We ran DFT-PBEsol on Hf on the Nb site (site 1 of 2) in NbRh (P2/m, No. 10) (substituted fraction x = 1/12) and found that its substitution energy is -0.58 eV. When vanadium on the Cr site in CrPd3Au2 (P2/m, No. 10) (substituted fraction x = 1/4) is calculated with DFT-HSE06 (remark: doubtful: it includes the strain energy of another functional's geometry), the substitution energy is -0.79 eV.